With r2SCAN+rVV10, we obtain for the antipolar Pbca phase of ZrO₂ with 12.5% Si substitution on the cation sublattice (relaxed lattice parameters and positions (zero stress), one Zr₂₈Si₄O₆₄ SQS, no configurational averaging) an effective coordination number of Si of 4.4, a mean Si bond length of 1.717 Å, an effective coordination number of Zr of 6.6, a mean Zr bond length of 2.142 Å, an effective coordination number of O of 2.8 and a mean O bond length of 2.033 Å.